{"formula": "zinc-blende GaP", "sg": "F-43m", "case": "S on P's site next to S on P's site, charge +1, spin 1/2, about C2v symmetry, nucleus: P with 4 Ga at 2.36 Å, 5.97 Å from the atom with the most spin, mean of 4 alike", "xc": "DD-PBE0 on HSE06 geometries", "remark": "this charge is never the stable one; the isotropic part lacks core polarization", "isotropic ³¹P hyperfine coupling a [MHz]": 41.8, "axial ³¹P hyperfine coupling b (A∥ = a + 2b) [MHz]": 2.30}